The (100) surface of MgHgSn2As4 (I-4) was studied in RPBE (remark: relaxed again to a volume 9% larger than its try's), where its CO adsorption energy (RPBE) equals -0.26 eV.
a (0001)-oriented Sb3Te4 surface (R-3m) was studied in RPBE, where its CO adsorption energy (RPBE) equals -0.01 eV.